Computed values

Within r2SCAN+rVV10, Al3H7S (P3m1) is found to have a layer strain upon isolation from the bulk of 0.0 %, a d_interlayer (bulk) of 5.41 Å and a minimum interlayer atom–atom distance of 3.16 Å. BaZn (P6₃/mmc) was studied in r2SCAN+rVV10, where its layer strain upon isolation from the bulk equals 0.2 %, its d_interlayer (bulk) equals 8.31 Å and its minimum interlayer atom–atom distance equals 4.95 Å. Within r2SCAN+rVV10, pentavanadium octasulfide (V₅S₈) (P312) is found to have a layer strain upon isolation from the bulk of 0.0 %, a d_interlayer (bulk) of 23.68 Å and a minimum interlayer atom–atom distance of 3.44 Å. molybdenum diselenide (MoSe₂) (P6₃/mmc) was studied in r2SCAN+rVV10, where its layer strain upon isolation from the bulk equals 0.0 %, its d_interlayer (bulk) equals 6.55 Å and its minimum interlayer atom–atom distance equals 3.75 Å.